Computed values

## La2FeIr4Ge3 (No. 115)
PET-OMat-S (machine-learned potential) results
remark: not the ground state
second-order elastic constant C44: 54.06 GPa
Poisson's ratio (Voigt–Reuss–Hill average): 0.338
aggregate compressional wave velocity VP: 4.221 km/s
transverse elastic wave velocity in the polycrystal: 2.087 km/s
θD^el: 262.7 K

## Sn6H12N3OP (No. 160)
MACE-MPA-0+D3(BJ) (machine-learned potential) results
second-order elastic constant C44: 4.27 GPa
Poisson's ratio (Voigt–Reuss–Hill average): 0.320

## CdInSbSe (No. 160)
GGA-PBEsol results
second-order elastic constant C44: 15.67 GPa
Poisson's ratio (Voigt–Reuss–Hill average): 0.325
aggregate compressional wave velocity VP: 3.516 km/s
transverse elastic wave velocity in the polycrystal: 1.789 km/s
θD^el: 188.9 K

## Li2MoTe4 (No. 121)
rev-vdW-DF2 results
second-order elastic constant C44: 4.58 GPa
Poisson's ratio (Voigt–Reuss–Hill average): 0.311